DFT results

CHfNZr (Pmma) | WC | density of electronic states g(E) within roughly 0.2 eV on either side of the Fermi level 0.410 states/eV per atom
AuCsKP (P2<sub>1</sub>/m) | DFT (r2SCAN) | lowest zone-center optical phonon frequency (negative if imaginary) 32.59 cm^-1
MgAg2Zn3 (P6/mmm) | r2SCAN+rVV10 | computed energy gap 0.00 eV
AgNaSn2Cl6 (R3) | SevenNet-0 (machine-learned potential) | lowest zone-center optical phonon frequency (negative if imaginary) 28.66 cm^-1
WPd2Ag (P4/mmm), +0.75% biaxial strain in the (001) plane | DFT (PBEsol) | lowest zone-center optical phonon frequency (negative if imaginary) 95.08 cm^-1
NiRuZnZr (F-43m) | hybrid DFT (HSE06) | E<sub>form</sub> -0.46 eV atom⁻¹
Hf<sub>3</sub>InN (Pmmm) | PET-OMAD-S (machine-learned potential) | lowest zone-center optical phonon frequency (negative if imaginary) 86.83 cm^-1
SrPbN2 (I-42d) | DFT (LDA) | hole conductivity effective mass (directional harmonic mean) 0.382 m_0
Cd<sub>2</sub>S<sub>3</sub>Sn (P-3m1) | mBJ | hole conductivity effective mass (directional harmonic mean) 0.627 m_0
Al<sub>3</sub>As<sub>3</sub>InSb (P3m1), -1.5% biaxial strain in the (10-10) plane | N12 | E<sub>strain</sub> 4.606 meV per atom | average in-plane stress (σ<sub>xx</sub> + σ<sub>yy</sub>)/2 (tensile > 0) -1.996 GPa
Ag<sub>2</sub>BaBr<sub>8</sub> (I422), -1% uniaxial strain along [110] | DFT (r2SCAN) (remark: doubtful: it relaxed to a cell whose proportions differ from the given one's by over 8%) | lowest zone-center optical phonon frequency (negative if imaginary) 28.81 cm^-1
AuCu<sub>2</sub>Zn<sub>5</sub> (I4/mmm), on the lattice of Pd5AuCu2 | DFT (PBEsol) (remark: doubtful) | room-temperature resistivity 6.4 μΩ·cm
Ba<sub>4</sub>GaIn<sub>5</sub>Si<sub>2</sub> (Imm2) | DFT (PBEsol) (remark: doubtful: the cell and its end members may not have kept one structure) | Ba<sub>2</sub>Ga<sub>3</sub>Si–Ba<sub>2</sub>In<sub>3</sub>Si mixing energy (P-6m2 endmembers as reference) -3.565 meV per atom
Mg2LaZn2 (I4/mmm), -3% biaxial strain in the (110) plane | vdW-DF2 (remark: doubtful: the differences between the cells may be largely numerical noise or rounding) | lowest zone-center optical phonon frequency (negative if imaginary) 96.22 cm^-1
AsBi<sub>2</sub>PSc<sub>4</sub> (P2/m), +5.4% shear strain between [010] and [001] | SevenNet-0 (machine-learned potential) | lowest zone-center optical phonon frequency (negative if imaginary) 37.69 cm^-1
Ca1 Ni1 P2 Pd1 (F222, #22) | WC | density of electronic states g(E) within roughly 0.4 eV on either side of the Fermi level 0.471 states/eV per atom